Computed values

r²SCAN run on substitutional P on Co sites at the Σ11 (113)[1-10] symmetric tilt grain boundary of fluorite-type CoSi2, on a Co site at a distance of 3.6 Å from the grain boundary plane, 1 solute atom per 0.94 nm² of boundary (remark: not checked against measurements) finished: energy of the segregated solute minus that of the solute on a substitutional site in bulk CoSi2 = 0.41 eV
r²SCAN run on Co substituting for Si at the coincidence interface of Si-terminated CoSi2(111) with Ta-terminated WC-type TaN(0001), substituting for Si 3.0 Å from the interface plane, one antisite atom per 0.86 nm², matched at 7:12 surface cells, rotated by 10.9°, TaN strained by -2.2% and -2.2% (remark: not checked against measurements; an idealized interface, with no sites tried inside the TaN; the antisite atom relaxes over 1 Å off that site) finished: energy of the segregated solute minus that of the solute on a substitutional site in bulk CoSi2 = 0.02 eV
rev-vdW-DF2 run on B substituting for Si at the coincidence interface of Si-terminated CoSi2(111) with two sheets of graphene, one solute atom per 1.10 nm², matched at 3:7 surface cells, rotated by 10.9°, graphene strained by 0.1% and 0.1% (remark: not checked against measurements; an idealized interface, with no sites tried inside the graphene) finished: min E_seg vs. substitutional solute in bulk CoSi2 (E_seg < 0: segregation favored) = -0.51 eV
r²SCAN run on substitutional Cl on the Si site at the Si-terminated CoSi2(111)/Ti(0001) coincidence interface, substituting on the most open Si site, one solute atom per 0.86 nm², matched at 7:12 surface cells, rotated by 10.9°, Ti strained by -2.2% and -2.2% (remark: not checked against measurements; an idealized interface, with no sites tried inside the Ti; the partner has distorted; the host has moments that may be an artifact; the interface was relaxed in a higher electronic state) finished: energy of the segregated solute minus that of the solute on a substitutional site in bulk CoSi2 = 0.10 eV